Calculated properties

Q: What does the RPA on formation and cohesion (on PBEsol's orbitals) give for ZrPt (Cmcm) (remark: from hcp Zr)?
A: The formation energy by the RPA is -1.13 eV per atom.
Experiment gives it a formation enthalpy of -190 kJ/mol.

Q: What does the RPA on formation and cohesion (on PBEsol's orbitals) give for Zr2TcAl3 (P63/mmc) (remark: from hcp Zr)?
A: The formation energy by the RPA is -0.56 eV per atom.

Task: estimate the the RPA on formation and cohesion (on PBEsol's orbitals) result for Be2PN3 (Cmc21).
Answer: formation energy by the RPA -1.04 eV per atom and cohesive energy by the RPA 5.08 eV per atom

Q: What does the RPA on formation and cohesion (on PBEsol's orbitals) give for MoB3 (R-3m)?
A: The formation energy by the RPA is -0.31 eV per atom and the cohesive energy by the RPA is 6.03 eV per atom.